Calculated properties

DFT (PBEsol) gives a neutral missing Ca atom (v_Ca) in Au₃YCa₂ (space group Cmmm) (vs. pure elements, 24 atoms/cell) an E_form of 1.67 eV.
PET-MAD-S 1.6 (machine-learned potential) predicts that a neutral missing Ta atom (v_Ta) in Sn₃Ta₂Se₁₀ (space group P1̄) (vs. pure elements, 30 atoms/cell) (remark: doubtful: it includes the strain energy of another functional's geometry) has an E_form of 3.51 eV.
hybrid DFT (HSE06) gives a neutral Se-on-Sb antisite (Se_Sb) in a sheet of Bi₄Sb₂SeTe₈ (vs. pure elements, 30 atoms/cell) (remark: doubtful: it includes the strain energy of another functional's geometry) an E_form of 1.43 eV.
DFT (r2SCAN) gives neutral interstitial H (Hᵢ) in PtV₁₅ (space group Pm3̄m) (supercell size: 32 atoms, chemical potential limit: V-rich) an E_form of -0.37 eV.
DFT (PBEsol) predicts that a neutral Ni vacancy (next to 6 Cu and 6 Ni) in Ni7Cu2 (space group P-31m) (27-atom cell, Ni-rich) has an E_form of 1.36 eV.
DFT (PBEsol) gives a neutral missing Ti atom (v_Ti) in Cu₂TiGe (space group P4/mmm) (vs. pure elements, 32 atoms/cell) an E_form of 2.52 eV.
DFT (r2SCAN) gives a neutral Zr-on-Zn antisite (Zr_Zn) in GaZnZr₄ (space group P4/mcc) (vs. pure elements, 24 atoms/cell) an E_form of 1.07 eV.
r2SCAN+D3(BJ)-ATM predicts that neutral interstitial H (Hᵢ) in InScRb₂Cl₆ (space group R3̄) (vs. pure elements, 30 atoms/cell) has an E_form of 1.43 eV.
DFT (r2SCAN) gives a neutral missing Ni atom (v_Ni) in NiFeCoO₄ (space group Imma) (vs. pure elements, 28 atoms/cell) an E_form of 2.68 eV.
DFT (r2SCAN) gives neutral interstitial O (Oᵢ) in V (space group Pm3̄n) (vs. pure elements, 32 atoms/cell) an E_form of -4.00 eV.
hybrid DFT (HSE06) predicts that a neutral missing S atom (v_S) in Pd₅ScS (space group P4/mmm) (vs. pure elements, 28 atoms/cell) (remark: doubtful: it includes the strain energy of another functional's geometry) has an E_form of 1.36 eV.
MACE-MPA-0 (machine-learned potential) predicts that a neutral missing N atom (v_N) (next to 2 Co) in NiCoCa₂N₂ (space group Pmmm) (vs. pure elements, 24 atoms/cell) has an E_form of 3.57 eV.
MACE-MPA-0 (machine-learned potential) predicts that a neutral missing S atom (v_S) (next to 2 Ta and 1 W) in WTaS₄ (space group Pmmn) (vs. pure elements, 24 atoms/cell) (remark: doubtful: it includes the strain energy of another functional's geometry) has an E_form of 2.81 eV.
DFT (PBEsol) gives a neutral N interstitial in Sc4Rh3Cu (space group P4/mmm) (32-atom cell, from the pure elements) (remark: doubtful) an E_form of -2.14 eV.
DFT (PBEsol) predicts that a neutral missing Mg atom (v_Mg) (site 2 of 4) in Sn₃Mg₄Ge₃O₁₆ (space group P3m1) (vs. pure elements, 26 atoms/cell) has an E_form of 9.75 eV.
DFT (r2SCAN) gives a neutral Ru-on-Pd antisite (Ru_Pd) in GaPdRuZr (space group I4̄m2) (vs. pure elements, 32 atoms/cell) an E_form of 0.18 eV.